Within r2SCAN+rVV10, a free-standing (001) slab of polar orthorhombic (Pca21) ZrO2 with 6 cation layers (Ps along c, 1 × (NH2⁻ on the + face, H⁺ on the − face) adsorbed per cell of area 27 Å²) (remark: not checked against measurements; rough, as the bare film leaves this phase) is found to have an energy change from the bare film (per pair of charges put on the faces, taking up NH3, negative if favorable) of -0.474 eV.
a free-standing (001) film of 6 cation layers cut from tetragonal (P42/nmc) HfO2 (indexed on a 3.6 × 3.6 × 5.2 Å cell, with 2 HCl taken up on each face per 25 Å² cell) was studied in r2SCAN on r2SCAN+rVV10 geometries (remark: not checked against measurements; the bare film is only metastable), where its energy change from the bare film (per HCl taken up, negative if favorable) equals -1.279 eV.
a free-standing (001) film of 6 cation layers cut from polar orthorhombic (Pca21) Hf0.5Zr0.5O2 (polar axis c, Hf and Zr in alternate planes, 1×2 cell, with 2 × (OH⁻ added on the positive face and H⁺ added on the negative face) per 53 Å² cell) was studied in r2SCAN on r2SCAN+rVV10 geometries (remark: not checked against measurements; rough, as the bare film leaves this phase), where its energy change from the bare film (per pair of charges put on the faces, taking up H2O, negative if favorable) equals -0.941 eV.